CrCo2Pt9 (space group P4/mmm) was studied in DFT-r2SCAN, where its largest magnetic moment from the spin density integrated over an atomic sphere equals 3.18 μB.
CCr2Ga (space group R-3m, no. 166) was studied in DFT-r2SCAN, where its largest magnetic moment from the spin density integrated over an atomic sphere equals 1.88 μB.
Ca2InMoO6 (space group P21/c, no. 14) was studied in r2SCAN+U, where its largest magnetic moment from the spin density integrated over an atomic sphere equals 0.53 μB and its stabilization energy of the best altermagnetic state over the best competing magnetic state equals -0.8 meV per magnetic atom.
Within DFT-r2SCAN, Ba2F8Sr (space group C2/m, no. 12) is found to have a largest magnetic moment from the spin density integrated over an atomic sphere of 0.55 μB.
Within r2SCAN+rVV10, Cl8Nb3 (space group P-3m1, no. 164) is found to have a largest magnetic moment from the spin density integrated over an atomic sphere of 0.17 μB.
CoCuLa2N (space group P4/mmm, no. 123) was studied in DFT-r2SCAN, where its largest magnetic moment from the spin density integrated over an atomic sphere equals 1.42 μB.
Within DFT-r2SCAN, Ba2CuTeO6 (space group C2/m) is found to have a largest magnetic moment from the spin density integrated over an atomic sphere of 0.64 μB.
Sc4AuC2 (space group Cmcm) was studied in DFT-r2SCAN, where its largest magnetic moment from the spin density integrated over an atomic sphere equals 0.18 μB.
Within DFT-r2SCAN, RbNaRu2O8 (space group P2/c) is found to have a largest magnetic moment from the spin density integrated over an atomic sphere of 0.37 μB.
CdMn2O14P4 (space group P-1, no. 2) was studied in r2SCAN+U, where its largest magnetic moment from the spin density integrated over an atomic sphere equals 3.31 μB.
Within r2SCAN+U, Al2Cu3O18Se6 (space group P21/c, no. 14) is found to have a largest magnetic moment from the spin density integrated over an atomic sphere of 0.72 μB, an average spin splitting in the highest 1 eV of occupied states of 0.012 eV, a mean spin-splitting energy over the first 1 eV of the unoccupied bands of 0.003 eV and a stabilization energy of the best altermagnetic state over the best competing magnetic state of 0.0 meV per magnetic atom.
Within r2SCAN+rVV10, Ge2MnS6Sr (space group C2/c, no. 15) is found to have a largest magnetic moment from the spin density integrated over an atomic sphere of 4.15 μB.
VCoGa (space group P-62m) was studied in DFT-r2SCAN, where its largest magnetic moment from the spin density integrated over an atomic sphere equals 0.71 μB.
Within r2SCAN+U, Ni2PdO4 (space group Cmmm) is found to have a largest magnetic moment from the spin density integrated over an atomic sphere of 1.68 μB, an average spin splitting in the highest 1 eV of occupied states of 0.092 eV, a mean spin-splitting energy over the first 1 eV of the unoccupied bands of 0.005 eV and a stabilization energy of the best altermagnetic state over the best competing magnetic state of 0.5 meV per magnetic atom.
BiIrNiO6 (space group P42nm, no. 102) was studied in r2SCAN+U, where its largest magnetic moment from the spin density integrated over an atomic sphere equals 1.68 μB and its stabilization energy of the best altermagnetic state over the best competing magnetic state equals -29 meV per magnetic atom.
AuMgMnPd (space group F-43m, no. 216) was studied in DFT-r2SCAN, where its largest magnetic moment from the spin density integrated over an atomic sphere equals 4.23 μB.
Within r2SCAN+rVV10, K5Eu3Cl12 (space group P-62m) is found to have a largest magnetic moment from the spin density integrated over an atomic sphere of 6.58 μB.
Cl9Cs3HgMn2 (space group R-3m, no. 166) was studied in r2SCAN+U+rVV10, where its largest magnetic moment from the spin density integrated over an atomic sphere equals 4.47 μB.
FeO4Sb (space group Cmmm, no. 65) was studied in r2SCAN+U, where its largest magnetic moment from the spin density integrated over an atomic sphere equals 4.03 μB.
Within DFT-r2SCAN, GdO4Sb (space group P21/c, no. 14) is found to have a largest magnetic moment from the spin density integrated over an atomic sphere of 6.85 μB and a stabilization energy of the best altermagnetic state over the best competing magnetic state of -0.1 meV per magnetic atom.
Within DFT-r2SCAN, CoScSn (space group P-62m, no. 189) is found to have a largest magnetic moment from the spin density integrated over an atomic sphere of 1.22 μB.
Within DFT-r2SCAN, CoMg2Y (space group P-1, no. 2) is found to have a largest magnetic moment from the spin density integrated over an atomic sphere of 1.29 μB.
ScV2Ni9 (space group P4/mmm) was studied in DFT-r2SCAN, where its largest magnetic moment from the spin density integrated over an atomic sphere equals 0.73 μB.
KCoPO4·H2O (space group Pc, no. 7) was studied in r2SCAN+U, where its largest magnetic moment from the spin density integrated over an atomic sphere equals 2.61 μB and its stabilization energy of the best altermagnetic state over the best competing magnetic state equals -0.7 meV per magnetic atom.